Calculated properties

r²SCAN-D4//ωB97X-D3(BJ) gives gaseous Si2Br6 (name: hexabromodisilane) an adiabatic IE of 9.06 eV.
r²SCAN-D4//ωB97X-D3(BJ) gives gaseous WCp (name: (cyclopentadienyl)tungsten) (remark: not checked against measurements; a ground state's spin is unsure; a structure keeps a stray imaginary mode; the ion may have a lower form) an adiabatic IE of 6.22 eV.
B2GP-PLYP-D3(BJ)//ωB97X-D3(BJ) predicts that gaseous WO2(OiPr)2 (name: diisopropoxodioxotungsten) (remark: not checked against measurements) has an adiabatic IE of 9.82 eV, an adiabatic electron affinity of 0.63 eV and a VDE of the anion of 1.82 eV.
r²SCAN-D4//ωB97X-D3(BJ) gives gaseous BMeCl (name: chloro(methyl)boron) an adiabatic IE of 6.79 eV.